First-principles data

crystal; space group; case; functional; result
ruthenium; P6_3/mmc, #194; ordered alloy with sulfur at a site fraction x = 1/16 on the ruthenium sublattice, neutral Ru15S cell of symmetry Pm; DFT (PBEsol); "mean a-axis lattice parameter in terms of the host cell 2.692 angstrom; average lattice parameter b of the host cell 2.704 angstrom; average lattice parameter c referred to the host unit cell 4.258 angstrom; mean lattice angle γ of the host cell 120.03 °"
Mo; Im-3m; ordered alloy with Pd on 1 of 16 Mo sites, neutral Mo15Pd cell of symmetry Pm-3m; r2SCAN meta-GGA; mean a-axis lattice parameter in terms of the host cell 3.150 angstrom
tungsten; Im-3m, #229; ordered alloy with indium at a site fraction x = 1/16 on the tungsten sublattice, W15In cell in Pm-3m, no net charge; r2SCAN meta-GGA; mean a-axis lattice parameter in terms of the host cell 3.182 angstrom